short-circuited Ru(0001)/Hf0.5Zr0.5O2(111)/Ru(0001) capacitor with a polar Pca2_1 film, 6 cation planes thick, ordered alloy, hcp Ru strained to fit the film, abrupt single-domain model, polarization counted from cubic fluorite, with 1/2 O removed for each outermost cation at its top interface, polarized away from the top interface, planes counted from the interface that the polarization points away from by r2SCAN+rVV10 (remark: not checked against measurements) -> out-of-plane polar cation-anion offset in cation plane 2 0.19 Å, out-of-plane polar cation-anion offset in cation plane 3 0.19 Å, out-of-plane polar cation-anion offset in cation plane 4 0.19 Å, out-of-plane polar cation-anion offset in cation plane 5 0.19 Å, out-of-plane polar cation-anion offset in cation plane 6 0.24 Å
reaction Ti(CH3CH(CH3)OH)(CH3CH(CH3)O)3(NH2)* → Ti(CH3CH(CH3)O)3(NH2)* + CH3CH(CH3)OH* on N/Ti-terminated TiN(100) by rev-vdW-DF2 (remark: this method missed its lab check) -> activation barrier from the adsorbed reactant 0.67 eV
interstitial H near SiO2 on the (0001) and (000-1) faces of 4H-SiC, 4.1 Å into the amorphous SiO2 from interface 2, the C face, (000-1), of 4H-SiC against SiO2, bonded to 1 O at charge +1, bonded to 1 Si at charge -1 by HISS (remark: one site in one model; one charge is only metastable; the same calculation in HSE06 missed its lab check) -> transition level above valence band of 4H-SiC (+1/0) 4.10 eV
the aqueous cleavage of the Si-N bond of Si(OH)-NH at a corner of the cage Si4(NH)6, whose other corners bear H (a cluster model of silicon nitride) by HF2⁻, 3 further explicit waters, etchant at 1 mol/L, an alternative to the lowest path found, associative path by ωB97M-V/SMD//B3LYP-D4 (remark: this method missed its lab check; ωB97M-V's Si-N barriers are far below those from measured etch rates) -> Gibbs energy barrier at 25 °C (largest rise from the reactants or any minimum reached first) 39.5 kJ/mol
InMe3 adsorbed on bare monoclinic ZrO2(-111), coverage 0.75 per nm², intact by r2SCAN+rVV10 -> deformation energy of the surface 0.28 eV, deformation energy of the adsorbate 0.39 eV, interaction energy of the deformed adsorbate and surface -2.18 eV, nonlocal dispersion term of the adsorption energy -0.44 eV
third transition state in the aqueous cleavage of the Si-Ge bond of SiH2(GeH3)-GeH3 (a cluster model of SiGe) by water, 3 further explicit waters, in pure water, associative path; at this point: 2 H transfers by ωB97M-V/SMD//B3LYP-D4 -> intrinsic atomic orbital charge on the central Si 0.89 e, intrinsic atomic orbital charge on the leaving Ge -0.12 e
clean (110) surface of GaSb, reaction P (adatom) + Sb (top layer) → P (top layer) + Sb (adatom) (an adatom's exchange into the top layer), lateral cell area of 1.58 nm² by r2SCAN+rVV10 (remark: not checked against measurements; a lower path may exist) -> activation barrier 0.55 eV, reverse barrier 0.74 eV
amorphous indium gallium zinc oxide with an atomic ratio of In:Ga:Zn = 3:2:1, Zn atom (bonded to 4 O and 2 H; to 4 O without the defect; 1.89 Å from the defect) at an O vacancy holding two H (charge 0; as two H on metals; the missing O was bonded to 2 In, 1 Ga and 1 Zn; nearest metals Zn at 1.9 Å, Ga at 2.1 Å, In at 2.5 Å, In at 3.1 Å and In at 3.6 Å) by r2SCAN (remark: not checked against measurements; a learned potential made the glass; with the core hole its sign may differ) -> initial-state Zn 1s binding-energy shift (relative to its element's mean in the defect-free film) 0.82 eV, initial-state Zn 1s binding-energy shift (relative to the same atom without the defect) 0.57 eV
a-HfO2 (6.7 OH/nm²), reaction [C4H9O3P]H* + Hf(OtBu)4 → [C4H9O3P]Hf(OtBu)3* + tBuOH (Hf(OtBu)4 = tetrakis(tert-butoxo)hafnium) at a full inhibitor layer of butylphosphonic acid (bound by BuPO3H2 + OH* → PC4H10O3* + H2O; 3.3 per nm²), less one molecule per cell,, slab cell with a surface area of 1.19 nm² by HSE06-D3(BJ)//r2SCAN+rVV10 (remark: not checked against measurements; one patch of a glass that a learned potential made) -> transition-state energy (relative to the separated reactants) -0.48 eV
conversion of surface-bound cyclo[C(CH3)(SiCl2)CHCHCHCH] to surface-bound cyclo[C(CH3)(SiCl)CHCHCHCH] and one chlorine adatom on the scandium/silicon-terminated (010) face of ScSi (cell edges c < a < b) by rev-vdW-DF2 (remark: not checked against measurements; the program warned about an electronic state) -> reaction energy (each species adsorbed separately) 0.18 eV
gaseous Pd(O2CH), name: (formato)palladium by ωB97X-D3(BJ) -> zero-point energy 0.627 eV, lowest harmonic wavenumber 180 cm-1, highest harmonic wavenumber 3062 cm-1
bare molybdenum(110), reaction SiH2(NEt2)2 → SiH(NEt2)2* + H* (SiH2(NEt2)2 = bis(diethylamino)silane) at a full inhibitor layer of (dimethylamino)trimethylsilane (bound by SiMe3(NMe2) → SiC5H14N* + ½ H2; 2.0 per nm²), slab cell with a surface area of 1.54 nm² by optB88-vdW//r2SCAN+rVV10 (remark: not checked against measurements; the inhibitors move aside, over an unknown barrier) -> reaction energy (from the separated reactants to the adsorbed products) -1.37 eV
AlN(10-10) with NH2 and H coadsorbed one per site on all first-layer Al and N atoms respectively, band of the N-H stretch of hydrogen-bonded NH bonded to three Al (one mode per cell) at the reacting site after the step N-H* + SiMe3(NMe2) → N-SiMe3* + HNMe2, A_cell = 0.9 nm² by rev-vdW-DF2 (remark: the product may have lower forms) -> mean length of the stretching bonds 1.044 Å
polar Pca2₁ phase of ZrO2 with 6.25 cat.% Lu and 6.25 cat.% Ta, stress-free, single Zr28Lu2Ta2O64 special quasirandom structure, collective polarization reversal through the nonpolar tetragonal intermediate by r2SCAN (remark: not checked against measurements) -> energy of the reversed state relative to the start, with the dopants left in place -2.7 meV per formula unit, spontaneous polarization (half the charge switched along c) 51.4 μC/cm²
single Mo adatom on the W(110) surface alloy with 25 at.% Ti in the outermost layer by PBEsol (remark: not checked against measurements; the added element's arrangement is assumed) -> hopping diffusion barrier in the easiest direction 1.372 eV
(10-10) LaCl3, reaction La(NH3)2* + 3 Cl* → La vacancy + LaCl3(NH3)2(g) at a top La atom (originally bonded to 8 Cl), A = 1.96 nm² per surface cell by rev-vdW-DF2//r2SCAN+rVV10 (remark: not checked against measurements; a state may be metastable) -> desorption energy of the etch product 4.01 eV
freestanding Hf0.5Zr0.5O2 membrane with (010) faces and 4 cation layers, derived from the monoclinic P21/c polymorph, bare, with alternating planes of hafnium and zirconium by r2SCAN+rVV10 (remark: not checked against measurements; the film left that phase as it relaxed, and what it became depends on the search) -> mean cation Bader charge in cation layer 1 (counted from the surface, mean of both faces) 2.62 e, mean cation Bader charge in cation layer 2 (counted from the surface, mean of both faces) 2.65 e
clean (11-20) surface of GaN, neutral O atom on N's site, lateral cell area of 1.14 nm² by rev-vdW-DF2//r2SCAN+rVV10 (remark: r2SCAN+rVV10 missed its lab check; may include the trapping of the dopant's carrier; the dopant has lost some of that site's bonds) -> segregation energy from the fifth atomic layer to the second atomic layer (negative if favourable) -0.56 eV
wurtzite GaN(0001) film sandwiched between Ti-terminated TiN(111) electrodes under short-circuit conditions, 8 cation layers, mismatch taken up by straining the rock-salt TiN, abrupt interfaces, no domain walls by r2SCAN+rVV10 (remark: not checked against measurements) -> lower principal strain of the electrode to fit the film (positive if tensile) 6.6 %, higher principal strain of the electrode to fit the film (positive if tensile) 6.6 %
an extra O atom in amorphous Ru50Ta50, mean over cells, at the most stable site by r2SCAN (remark: a learned potential made the glass) -> distance from O to the nearest host atom 2.07 Å, coordination number of O 4.7
gas-phase dissociative electron attachment e⁻ + InMe(NCO) → InMe⁻ + NCO by PBE0-D3(BJ)//ωB97X-D3(BJ) (remark: not checked against measurements) -> thermochemical threshold energy at 0 K 2.43 eV
native oxide of tungsten, modeled as amorphous WO3 with 4.1 OH per nm², MoO2Br2 adsorbed, slab cell with a surface area of 1.46 nm² by transition-state theory on ωB97M-V//r2SCAN+rVV10 (remark: not checked against measurements; one patch of a glass that a learned potential made) -> Arrhenius activation energy of molecular desorption (250 °C) 0.66 eV, log10 of the rate constant of molecular desorption in s⁻¹ (150 °C) 9.4, log10 of the rate constant of molecular desorption in s⁻¹ (250 °C) 10.9, log10 of the rate constant of molecular desorption in s⁻¹ (350 °C) 11.9, log10 of the rate constant of molecular desorption in s⁻¹ (450 °C) 12.6
a-Al2O3 (7.2 OH/nm²), F atom (bonded to Cl; one of 2 alike) of intact adsorbed ClF3, adsorbate coverage of 0.90 per nm² by PBEsol ΔSCF on r2SCAN+rVV10 geometries (remark: its lab check passed, but had no case like this; one small patch, and a learned potential made the glass; the surface is metastable, as it has a lower form; at best metastable, as a reacted form is lower; less sure, as electrons probably drifted into a level that the hole pulls down) -> core-level F 1s binding energy (from the vacuum level of the adsorbate-free surface, calibrated to one measured line) 690.66 eV
rutile modification of TiO2, (001) film clamped to the lattice of IrO2, space group P42/mnm, the ideal rutile cell's axes a ≤ b, single domain at 0 K and fixed strain by LDA (remark: the same calculation in r2SCAN+rVV10 missed its lab check; undoped rutile TiO2 comes out much too soft) -> mean static permittivity 165, static permittivity normal to the film 208, static permittivity along a 143, static permittivity along b 143, static permittivity along c 208